r²SCAN+rVV10 gives the band of the antisymmetric Si-H stretch of SiH3 bonded to Si (2 modes per cell) at the reacting site after the step SiH3CH3(g) → SiH3* + CH3* (at the two atoms of one dimer (bare Si and bare Si)) on otherwise H-covered Si(001)-2×1 (2.4 nm² cell) (remark: not checked against measurements; the product may have lower forms) a surface-normal component of the infrared intensity per cell of 0.4 km/mol.

r²SCAN+rVV10 predicts that the band of the Hf-O stretch of OH bonded to Hf and Ta (mixed with the Ta-O stretch of OH bonded to Hf and Ta; one mode per cell) at the reacting site after the step Ta-O-H* + HfCl4 → Ta-O-HfCl3* + HCl (earlier: TaCl5 binds at O-H and loses Cl as HCl, then H2O replaces the grafted group's Cl with OH, releasing HCl (four times)) on α-cristobalite SiO2(101) with 4.9 single silanols per nm² (1.6 nm² cell) (remark: not checked against measurements; the product may have lower forms) has a surface-normal component of the infrared intensity per cell of 3.5 km/mol.